Simulation summary

* RbAc2AgPo4 (space group Cmcm, No. 63): r2SCAN+rVV10 formation enthalpy -1.2 eV/atom
* RbSnAsSe3 (space group Cm): r2SCAN+rVV10 formation enthalpy -0.6 eV/atom
* Cr2RuO6 (space group Cmmm): PBE formation enthalpy -1.6 eV/atom
* calcium lanthanum zirconium oxide (CaLa2ZrO6) (space group P2_1, No. 4): r²SCAN formation enthalpy -3.6 eV/atom
* PaAs2 (space group P4/nmm): PBEsol formation enthalpy -0.9 eV/atom
* LiFeCr2O8 (space group C2/m): r2SCAN+U formation enthalpy -1.8 eV/atom
* yttrium iron sulfide (Y3Fe2S8) (space group R-3m, No. 166): r²SCAN formation enthalpy -1.4 eV/atom
* double perovskite Sr2NiTeO6 (space group C2/m, No. 12): r2SCAN+U formation enthalpy -2.2 eV/atom
* ordered In0.5Ga0.25Al0.25N (space group I-4, No. 82): r2SCANh formation enthalpy -0.6 eV/atom
* intermetallic Hf3Co2CuSn3 (space group P3m1, No. 156): r²SCAN formation enthalpy -0.4 eV/atom
* NiTiS3 (space group C2/m): r²SCAN formation enthalpy -1.1 eV/atom
* intermetallic Zr8CuCd (space group P4/mmm, No. 123): r2SCAN+rVV10 formation enthalpy -0.1 eV/atom
* CoF3 (cobalt trifluoride) (space group Ibam, No. 72): r2SCANh formation enthalpy -2.3 eV/atom; vs experimental value: CoF3 (R-3c): formation enthalpy -790 kJ/mol (298 K)
* CaPtO2(OH)2 (space group Fdd2, No. 43), spin-unpolarized: r2SCAN+rVV10 formation enthalpy -1.5 eV/atom
* lanthanum lutetium silicide (La2LuSi2) (space group P4/mbm, No. 127): r²SCAN formation enthalpy -0.8 eV/atom
* vanadium manganese antimonide (VMn2Sb3) (space group R-3c, No. 167): r²SCAN formation enthalpy -0.2 eV/atom
* lutetium copper oxide (LuCuO2) (space group P6_3/mmc, No. 194): r2SCANh formation enthalpy -2.6 eV/atom
* Ca5Si2N6 (space group Cm): r²SCAN formation enthalpy -1.3 eV/atom
* LiAgTe2F10 (space group C2): r2SCAN+D4 formation enthalpy -2.2 eV/atom
* barium cadmium arsenide (BaCd2As2) (space group I4/mmm, No. 139): HSEsol formation enthalpy -0.7 eV/atom
* copper manganese vanadium oxide (CuMnVO6) (space group P2_1/m, No. 11): r2SCAN+U formation enthalpy -1.6 eV/atom
* Y2CSe (space group R-3m): r2SCAN+rVV10 formation enthalpy -1.4 eV/atom
* Ca3BiBO3 (space group P63/mmc): PBE formation enthalpy -2.3 eV/atom
* niobium chromium boride (NbCrB4) (space group P6/mmm, No. 191): r²SCAN formation enthalpy -0.6 eV/atom
* manganese osmium nitride (Mn3OsN) (space group Pm-3m, No. 221): r²SCAN formation enthalpy -0.2 eV/atom
* Tm2Ge(TeO6)(TeO3)2 (space group P3, No. 143): r2SCAN+rVV10 formation enthalpy -2.0 eV/atom
* AgInGeS4 (space group I-4, No. 82): r2SCANh formation enthalpy -0.5 eV/atom
* cesium molybdenum bromide (Cs2MoBr6) (space group Fm-3m, No. 225): r2SCAN+U formation enthalpy -1.4 eV/atom
* RbSiF5 (space group R32): r²SCAN formation enthalpy -3.4 eV/atom
* iron chromium rhenium oxide (FeCrReO6) (space group P-42_1m, No. 113): r2SCAN+rVV10 formation enthalpy -1.9 eV/atom
* magnesium nickel oxide (Mg7Ni3O9) (space group P2/m, No. 10): r²SCAN formation enthalpy -2.4 eV/atom
* intermetallic ThAgIn (space group P6_3mc, No. 186): PBE formation enthalpy -0.2 eV/atom